Q: What does HSE12s give for the (100) surface of ScRhSi3 (Cmmm) (5.9 Å film) (remark: doubtful: it includes the strain energy of another functional's geometry)?
A: The surface energy is 1.69 J/m².

Q: What does r2SCAN give for Ge_Si (8-fold site) in orthorhombic Ru₅Si₃ (Pbam, no. 55) (1/12 substitution)?
A: The density of states within about 0.4 eV of the Fermi level is 0.735 states/eV per atom.

Task: estimate the PBEsol result for a slab model of the (110) surface of Ta₅Mo₄Co (approximately 9 Å thick, with Pt on the outermost Co sites).
Answer: mean distance to the nearest neighbour 2.664 Å, height between the outermost atoms 6.767 Å and distance from a replaced site to the nearest atom of the rest of the film 2.663 Å

Q: What does PET-OMAD-S (machine-learned potential) give for tetragonal RuRh₂Pt (I4̄m2, no. 119)?
A: The volume is 13.8 Å³ per atom.